Na2CoTeO6 (R3) by r²SCAN+U => largest atomic moment 0.97 μB, magnetisation 0.00 T, lead of parallel spins over the best other order -1 meV per magnetic atom
CsCuHfSe3 (Cmcm, No. 63) by DFT (r2SCAN) => formation energy -1.31 eV per atom